With LAK, we obtain for CO2 [P42/mnm] a mean electron effective mass of 0.67 m_e.
Calculations on C4H6N4O3S2 [P-1] (at 2 GPa) with HSE06+D3(BJ) (remark: doubtful: the cell isn't fully relaxed) yield a mean electron effective mass of 2.30 m_e.
With r2SCAN+SOC, we obtain for tetragonal LuInOSe2 [P4/nmm, no. 129] (remark: doubtful) a mean electron effective mass of 0.17 m_e.
With DFT (PBEsol), we obtain for Ruddlesden–Popper Sr3Ti2O7 [I4/mmm, no. 139] (biaxially strained by -3% in the (110) plane) a mean electron effective mass of 0.56 m_e.
Calculations on trigonal SnPb3STe3 [P3m1, no. 156] with mBEEF (remark: doubtful: this method may have relaxed the cell to another structure than the given one) yield a mean electron effective mass of 0.94 m_e.
Calculations on orthorhombic lead scandium tantalate [Pmm2, no. 25] with SCAN+rVV10 yield a mean electron effective mass of 0.33 m_e.
With MS1, we obtain for Rb4BeAsP [P1] a mean electron effective mass of 0.32 m_e.
Calculations on vacancy-ordered double perovskite Rb2SeBr6 [Fm-3m, no. 225] (+2.4% [111] uniaxial strain) with HSE06 hybrid DFT (remark: doubtful) yield a mean electron effective mass of 0.43 m_e.